First-principles data

Crystal, Space group, Case, Method, Remark, Binding energy of the solute–vacancy pair (positive values mean binding) [eV]
purple plague, "Fm-3m, #225", "vacancy-assisted K migration, substitutional on the Al site, paired with V_Al", optB86b-vdW on r2SCAN geometries, not checked against measurements; may not be converged with the cell's size, 1.33
ZrC, Fm-3m, "Re migration by the vacancy mechanism, on Zr's site, paired with a vacancy of Zr", optB86b-vdW on r2SCAN geometries, not checked against measurements, 1.26
molybdenum mononitride, "Pnma, #62", "vacancy-assisted Ta migration, replacing molybdenum, paired with a molybdenum vacancy, with b < c < a", PBEsol on r2SCAN geometries, "not checked against measurements; the perfect host can distort, which makes this less sure", 0.25
Ni2Al3, "P-3m1, #164", "vacancy-assisted Ti migration, substitutional on the Ni site, paired with V_Ni", DFT-r2SCAN, not checked against measurements, 1.39